Calculated properties

compound & symmetry & system & method & remark & result \\
\hline
Fe4CoNi15 & P4/mmm & manganese dopant on an iron site (Mn_Fe) (site 2 of 2), x_Mn = 12.5% & r2SCAN & - & near-Fermi-level density of states (DOS, window half-width ≈ 0.4 eV) 0.674 states/eV per atom; spin polarisation near the Fermi level -61.36 %; net spin magnetisation per cell 50.8 μB; maximum spin magnetic moment on a single atom 3.635 μB \\
MgC2 & P42/mnm & (100)-oriented surface, 7.8 Å thick film & r2SCAN & - & calculated min. direct gap 3.207 eV \\
YAgCuIn & F-43m & (110)-oriented surface, 9.5 Å thick film & PET-OMat-S (machine-learned potential) & - & γ_surf 1.0 J m⁻² \\
Ti4SnPN2 & P-6m2 & (11-20)-oriented surface, 7.8 Å thick film & HSE06 & - & WF 3.6 eV \\
Sc5Co & C2/m & (100)-oriented surface, 5.1 Å thick film & r2SCAN & - & γ_surf 1.2 J m⁻² \\
CoPt2Ni & Pmm2 & (110)-oriented surface, 4.3 Å thick film & r2SCAN+rVV10 & doubtful: it includes the strain energy of another functional's geometry & γ_surf 2.2 J m⁻² \\
corundum-type Ti2O3 & - & fluorine dopant on an oxygen site (F_O), x_F = 16.7% & PBEsol+DMFT & - & largest screened d-shell local moment in the paramagnetic phase 0.241 μB; largest instantaneous d-shell moment m_inst 1.374 μB \\
MnBe3Se4 & P-43m & - & r2SCAN & not the ground state & total magnetic moment per atom 0.6 μ_B/atom \\